At the binary-encounter-Bethe (BEB) theory on Hartree-Fock orbitals with an ωB97M-V threshold level, gaseous Cu(OiPr) (name: isopropoxocopper) (remark: not checked against measurements; Hartree-Fock's electronic state may differ from DFT's) shows a total electron-impact ionization cross section at the peak of 12.8 Å² and an electron energy at which the ionization cross section peaks of 93 eV.
At the rev-vdW-DF2 level, SiH2I2* on Si-terminated TaSi2(10-12) (remark: some starts fell apart, so it may be short-lived) shows a change in zero-point energy upon adsorption of -0.01 eV, a q_Bader(ads) of -0.57 e, a change in work function due to adsorption of one adsorbate per 1.53 nm² of -0.15 eV and a maximum harmonic vibrational wavenumber of the adsorbate of 2155 cm⁻¹.
According to CCSD(T)-corrected RPA+rSE//r2SCAN+rVV10, HBr on Si(100)-(2×1) where every dimer carries one OH on one atom and one H on the other, the OH always on the same side of the row (associative (non-dissociative) adsorption at 0.85 nm⁻²) (remark: not checked against measurements; at best metastable, as a reacted form is lower in r2SCAN+rVV10) has an E_ads (negative for stable adsorption) of -0.37 eV.
According to RPBE ΔSCF on r2SCAN+rVV10 geometries, an O atom (bonded to H and C, and to Ru of the surface) of intact adsorbed MeOH on pristine ruthenium (0001) substrate (coverage 0.99 × 10¹⁴ cm⁻²) has an O 1s BE (vs. EF, one-point calibration to experiment) of 533.06 eV.
According to HSE06 on r2SCAN geometries, an O atom (bonded to 2 In and 1 Zn; 3.18 Å from the defect) at interstitial H (charge -1; as a hydroxyl; nearest metals Zn at 2.6 Å, In at 2.8 Å, In at 2.9 Å, In at 3.1 Å and In at 3.1 Å) in amorphous multicomponent oxide with In, Ga and Zn cations in a mole ratio of 5:1:3 (remark: such values missed their lab check; a learned potential made the glass; metals trap two of the electrons, and in HSE06 such forms are almost never as stable as charge +1; includes a lasting rearrangement of the glass) has a C_Q(¹⁷O) of 5.48 MHz.
At the rev-vdW-DF2 with HSE06 band edges level, As on C's site in 3C-SiC in F-43m (with the pure elements as reservoirs) (remark: not converged with the cell's size; not checked against measurements) shows an E_form (EF at midgap) of 2.81 eV and a q minimizing the formation energy E_f(q) at EF = Eg/2 above the VBM of 1 e.
According to ωB97M-V without VV10//ωB97X-D3(BJ), gaseous MnMe(CO)2 (name: dicarbonyl(methyl)manganese) (remark: not checked against measurements) has a rotationally averaged electronic polarisability in the static limit of 13.5 Å³.
According to LAK on r2SCAN geometries, a Ga atom (bonded to 5 O; 3.50 Å from the defect) at interstitial H (charge -1; as H on metal; nearest metals Zn at 1.8 Å, In at 2.0 Å, In at 2.1 Å, Zn at 3.2 Å and In at 3.3 Å) in amorphous multicomponent oxide with In, Ga and Zn cations in a mole ratio of 10:1:1 (remark: such values missed their lab check; a learned potential made the glass; usually not the lowest form at this charge) has a NQCC C_Q for Ga-71 of 21.7 MHz.
At the r2SCAN+rVV10 level, the band of the bend of OH bonded to Mo (mixed with the bend of OH bonded to Si; one mode per cell) at the reacting site after the step O-MoCl4* + H2O → O-MoCl3(OH)* + HCl (earlier: MoCl5 binds at O-H and loses Cl as HCl) on α-cristobalite SiO2(101) with 4.9 single silanols per nm² (1.6 nm² cell) (remark: not checked against measurements; the product may have lower forms) shows a per-cell infrared absorption intensity for light polarized normal to the surface of 30 km/mol.
At the LAK + Boltzmann transport with a constant mean free path level, YRu2Si2 (yttrium ruthenium silicide) in I4/mmm, tetragonal (r2SCAN lattice parameters and atomic positions) (remark: the same calculation in r2SCAN missed its lab check) shows a nH(295 K) from the magnitude of the mean Hall coefficient of 3.73 ×10²² cm⁻³ and a carrier Hall mobility normalised to a mean free path of 1 nm at 295 K of 1.27 cm²/Vs.
According to HSE06+rVV10 on r2SCAN+rVV10 geometries, free-standing monolayer h-BN with a four-atom hole (one N and its three neighbours) whose 6 rim atoms are O-substituted, plus one adsorbed Cs atom (remark: not checked against measurements) has a through-plane migration barrier across the sheet from the landing site of 1.61 eV.
According to rev-vdW-DF2, single Al atom on freestanding pristine monolayer 1H-TaS2 (at the energy maximum along the penetration reaction coordinate) has a deformation energy of the sheet of 6.22 eV.
According to r2SCAN+rVV10, a wurtzite Al0.67Sc0.33N(0001) capacitor with short-circuited Al(111) electrodes (8 cation planes thick, ordered alloy with zigzag chains of the rarer cation, fcc Al strained to fit the film, abrupt single-domain model, with 1 N removed and 1 O added for each outermost cation at its top interface, polarized away from the top interface, planes counted from the interface that the polarization points away from) (remark: not checked against measurements) has an out-of-plane polar shift between the cation and anion sublattices at cation layer 2 of 0.53 Å, an out-of-plane polar shift between the cation and anion sublattices at cation layer 3 of 0.53 Å, an out-of-plane polar shift between the cation and anion sublattices at cation layer 4 of 0.52 Å, an out-of-plane polar shift between the cation and anion sublattices at cation layer 5 of 0.52 Å, an out-of-plane polar shift between the cation and anion sublattices at cation layer 6 of 0.51 Å and an out-of-plane polar shift between the cation and anion sublattices at cation layer 7 of 0.51 Å.
According to PBE0-D3(BJ)//ωB97X-D3(BJ), the gas-phase dissociative ionization e⁻ + Mo(CO)3(PF3) → Mo(CO)2(PF3) + CO⁺ + 2 e⁻ (remark: not checked against measurements) has a thermodynamic threshold energy at 0 K of 15.68 eV.
According to HSE06, a near-interface O vacancy in a-SiO2/β-Ga2O3(-201) (at a depth of 1.4 Å in amorphous SiO2 from interface 1, 2-fold coordinated by Si) (remark: one site in one model; a metastable level; this method missed its lab check; includes rebonding) has a vertical level above valence band of β-Ga2O3 (charge 0 to +1) of 0.61 eV, a reorganisation energy released in charge state +1 after vertical charge transition from 0 of 1.93 eV and a mass-weighted structural difference between the equilibrium geometries in charge states +1 and 0 of 9.6 amu^½ Å.
According to binary-encounter-Bethe (BEB) theory on Hartree-Fock orbitals with an ωB97M-V threshold, gaseous PF4 (name: phosphorus tetrafluoride) (remark: not checked against measurements) has a total electron-impact ionization cross section at the peak of 5.97 Å² and an electron energy at which the ionization cross section peaks of 122 eV.
According to r2SCAN + Boltzmann transport with a constant mean free path, the Ba-Ga compound BaGa4 in I4/mmm, tetragonal (r2SCAN lattice parameters and atomic positions) (remark: this method missed its lab check; the mean Hall coefficient's sign depends on the scattering that is assumed; the bands' parts of the mean Hall coefficient nearly cancel, so unequal scattering could change even its sign) has a low-field ordinary Hall constant at 295 K for a field applied along the a direction (positive if hole-like) of -0.351 ×10⁻¹⁰ m³/C, a 295 K low-field ordinary Hall coefficient (B along c, electrons negative, holes positive) of -4.05 ×10⁻¹⁰ m³/C and a low-field ordinary Hall constant at 295 K, averaged over field directions (positive if hole-like) of -1.58 ×10⁻¹⁰ m³/C.
At the rev-vdW-DF2 level, CH3CH* → CH3C* + H* on the N-terminated ε-TaN(10-11) surface (remark: this method missed its lab check) shows an ETS − EIS, with the adsorbed reactant as initial state of 0.41 eV.
At the RPA@PBEsol//r2SCAN+rVV10 level, SiH2Cl2 on a β-Si3N4(0001) substrate with NH2 and NH areal densities of 6.0 and 6.0 nm⁻², respectively (associative (non-dissociative) adsorption at 0.67 nm⁻²) (remark: not checked against measurements) shows an E_ads (negative for stable adsorption) of -0.36 eV.
At the r2SCAN+rVV10 level, a (110) slab in vacuum with 9 cation layers cleaved from bulk rock-salt ZnO (space group Fm-3m) (before adsorption) (remark: not checked against measurements) shows a surface stress component parallel to the 3.01 Å lattice vector (positive = tensile) of -2.38 N/m, a surface stress perpendicular to the 3.01 Å cell edge (tensile positive) of 6.92 N/m and an absolute value of the shear surface stress τxy with x parallel to the 3.01 Å lattice vector of 0.01 N/m.
According to r2SCAN-D4/SMD//B3LYP-D4, OH⁻-induced rupture of the Si–H bond of Si(OH)F2-H in aqueous media (3 added explicit waters, c(etchant) = 1 mol/L, associative path instead of the lowest path located) (remark: this method missed its lab check) has a Gibbs energy of activation at 25 °C taken as the largest increase from the reactants or any preceding minimum of 65.3 kJ/mol.
According to LAK + Boltzmann transport with a constant mean free path, YNiIn2 in Cmcm (r2SCAN structure, axes a < c < b) (remark: the same calculation in r2SCAN missed its lab check) has a low-field ordinary Hall constant at 295 K for a field applied along the a direction (positive if hole-like) of 1.60 ×10⁻¹⁰ m³/C, an ordinary low-field Hall coefficient RH for B ∥ b at 295 K (negative for electrons) of 5.23 ×10⁻¹⁰ m³/C, a 295 K low-field ordinary Hall coefficient (B along c, electrons negative, holes positive) of 3.15 ×10⁻¹⁰ m³/C and a low-field ordinary Hall constant at 295 K, averaged over field directions (positive if hole-like) of 3.33 ×10⁻¹⁰ m³/C.
At the r2SCAN+rVV10//PBE0-D3(BJ) level, the gas-phase reaction vtms → Si(CH3)2(CHCH2) + CH3 (vtms: vinyltrimethylsilane, SiC5H12) shows a ΔrH(298 K) of 346.0 kJ/mol.
At the r2SCAN+rVV10 level, Ag/1H-MoSe2 free-standing monolayer with a four-Se vacancy cluster made of two adjacent empty columns (one Ag atom) (at the global energy minimum) shows an out-of-plane distance from the centre plane of the sheet of 2.16 Å, an atoms-in-molecules (AIM) charge on Ag of 0.08 e, a Hirshfeld spin moment of Ag of 0.02 Bohr magnetons, a total spin moment of the cell of 1 Bohr magnetons and a shortest Ag–Mo distance d_min of 2.78 Å.